Computed values

initially clean Pd(111) after adsorption of 22.9 H atoms per nm², periodic surface cell, 0.79 nm² in area / r²SCAN+rVV10 (remark: from a provisional projection; its electronic state is in doubt; r2SCAN+rVV10's magnetism here may be an artefact) / initial mean ICOHP of intact Pd–Pd backbonds, surface Pd later bonded to 1 added H -0.86 eV / ⟨ICOHP⟩ of intact Pd–Pd backbonds, after modification, surface Pd with 1 added H -0.78 eV